| crystal | symmetry | case | functional | remark | result |
|---|---|---|---|---|---|
| InTeI | No. 12 | neutral tellurium-on-iodine antisite defect (Te_I), 36 atoms per supercell | vdW-DF-cx | - | computed E_LUMO − E_HOMO 0.072 eV |
| Sn3Si13 | Cm | neutral Si vacancy (site 13 of 13), 48-atom cell, Sn-rich | HSE | doubtful: it includes the strain energy of another functional's geometry | energy of formation 4.12 eV |
| BaPt2P3 | No. 14 | - | sX-LDA | - | computed energy band gap 0.39 eV |
| Pd12In3Sb | No. 123 | - | optPBE-vdW | - | density of electronic states g(E) within roughly 0.4 eV on either side of the Fermi level 0.638 states/eV per atom |
| hexagonal potassium bismuthide | No. 194 | (0001) surface plane, 10.9 Å slab | r2SCAN+SOC | - | electron affinity χ 1.91 eV |
| Mg2RuGa | No. 194 | (10-10) surface plane, 11.2 Å slab | GGA-PBEsol | - | density of electronic states g(E) within roughly 0.2 eV on either side of the Fermi level 0.661 states/eV per atom |
| In3As2Sb | No. 36 | (010) surface plane, 11.4 Å slab | HSE | - | electron affinity χ 4.02 eV |
| magnesium acetylide | No. 136 | (100) surface plane, 11.8 Å slab | HISS | - | IP 7.61 eV |
| ScAlCl6 | R3 | neutral Cl-on-Al antisite, 32-atom cell, from the pure elements | r2SCAN+D3(BJ) | - | energy of formation 9.25 eV |
| Ba3Bi4O12 | No. 204 | - | GGA-PBEsol | - | cell length a 8.541 angstrom |
| W7Mo | R-3m | Ta substituting for Mo, 1 in 4 | vdW-DF3-opt1 | doubtful: it includes the strain energy of another functional's geometry | substitution energy -0.51 eV |
| MnCo2InN | No. 10 | tin atom occupying an indium lattice site (Sn_In), 1 of 6 replaced | HSE | not the ground state; doubtful: the cells may be in different spin or electronic states, so their differences needn't come from the stated change | density of electronic states g(E) within roughly 0.4 eV on either side of the Fermi level 0.165 states/eV per atom; spin polarisation in the vicinity of the Fermi level 31.86 %; net magnetic moment of the simulation cell (spin only) 37 μB |
| Ru2RhAl3 | No. 123 | gold atom occupying a rhodium lattice site (Au_Rh), 1 of 4 replaced | r²SCAN | - | density of electronic states g(E) within roughly 0.4 eV on either side of the Fermi level 0.483 states/eV per atom |
| LiSrP | P63/mmc | neutral P vacancy, 24-atom cell | SOGGA | doubtful: the moment doesn't fit the electron count, so bands are partly filled on this k-mesh | net magnetic moment of the simulation cell (spin only) 0.775 μB; largest local spin magnetic moment μ_spin 0.024 μB |
| TiRh2Al | I4/mmm | (100) surface, 8.2 Å film | r2SCAN+rVV10 | - | γ_surf 2.62 J m-2 |
| CoAg2Cu | No. 156 | cadmium atom occupying a copper lattice site (Cd_Cu) (next to 3 Ag, 3 Co and 6 Cu), 16.7% Cd substitution | PBEsol+DMFT | - | maximum dynamically screened moment of a d shell in the paramagnetic state 1.711 μB; largest instantaneous d-shell magnetic moment 1.898 μB |